First-principles data

* monoclinic ordered W0.75Mo0.25O3 (Cm), -2.4% uniaxial strain parallel to [100]: r2SCAN distance from Mo to its farthest first-shell neighbor 1.789 Å, mean strain normal to the load axis 0.905 %
* orthorhombic ordered W0.25Mo0.75Te2 (Pmm2), -0.8% equibiaxial strain in (010): rev-vdW-DF2 distance from Mo to its farthest first-shell neighbor 2.729 Å, (010) out-of-plane strain 0.404 %
* orthorhombic dimolybdenum carbide (Pbcn), +2% equibiaxial strain in (001): PBE distance from Mo to its farthest first-shell neighbor 2.150 Å, (001) out-of-plane strain -1.566 %
* monoclinic MoCrB8 (C2/m), at a pressure of 9 GPa: PBE distance from Mo to its farthest first-shell neighbor 2.289 Å, volume strain εV -3.100 %
* monoclinic ordered W0.6Mo0.4 (C2/m), -2% equibiaxial strain in (010): PBE distance from Mo to its farthest first-shell neighbor 2.764 Å, (010) out-of-plane strain 1.767 %
* orthorhombic VMo4 (Fmmm), -1.5% uniaxial strain parallel to [100]: PBE distance from Mo to its farthest first-shell neighbor 3.169 Å, mean strain normal to the load axis 0.385 %
* orthorhombic ordered W0.5Mo0.5C (Pmm2): PBEsol distance from Mo to its farthest first-shell neighbor 2.193 Å
* WMoO5 (Amm2), -1.5% biaxial strain in the (100) plane: PBE distance from Mo to its farthest first-shell neighbor 2.174 Å, (100) out-of-plane strain 0.178 %
* orthorhombic MoRuN2 (Cmc21), -1% equibiaxial strain in (001): PBE distance from Mo to its farthest first-shell neighbor 2.283 Å, (001) out-of-plane strain 0.841 %
* orthorhombic Mo2Re (Fmmm), -2% equibiaxial strain in (001): PBEsol distance from Mo to its farthest first-shell neighbor 2.728 Å, (001) out-of-plane strain 1.965 %
* orthorhombic Mo3SnS8 (Pmm2), +2.4% equibiaxial strain in (010): PBE+D3(BJ) distance from Mo to its farthest first-shell neighbor 2.475 Å, (010) out-of-plane strain -1.146 %
* PtMo3Te8 (Pmm2): rVV10 distance from Mo to its farthest first-shell neighbor 3.118 Å
* W2MoSi6 (C222), at 8 GPa: PBEsol distance from Mo to its farthest first-shell neighbor 2.643 Å, volume strain εV -3.186 %
* monoclinic AlGaHfMoO8 (Cm), -2.4% equibiaxial strain in (010): r2SCAN distance from Mo to its farthest first-shell neighbor 2.108 Å, (010) out-of-plane strain 1.597 %
* orthorhombic ordered W0.25Mo0.75S2 (Imm2), -3% uniaxial strain parallel to [001]: r2SCAN+D3(BJ) distance from Mo to its farthest first-shell neighbor 2.403 Å, mean strain normal to the load axis 0.600 %
* monoclinic Mo2CoNiSi8 (P2/m), at a pressure of 4 GPa: PBE distance from Mo to its farthest first-shell neighbor 2.727 Å, volume strain εV -2.323 %